Computed values

Within harmonic transition-state theory on rev-vdW-DF2, the surface reaction CHCHCCHCHC(ads) + O(ads) → CCHCHCCHC(ads) + OH(ads) on Ru(10-11) (remark: this method missed its lab check on barriers) is found to have a log10 of the forward rate constant in s⁻¹ (200 °C, per site at unit coverages) of -1.8, a log10 of the forward rate constant in s⁻¹ (300 °C, per site at unit coverages) of 0.8, a log10 of the forward rate constant in s⁻¹ (400 °C, per site at unit coverages) of 2.7 and a log10 of the backward rate constant in s⁻¹ (300 °C, per site at unit coverages) of 1.3.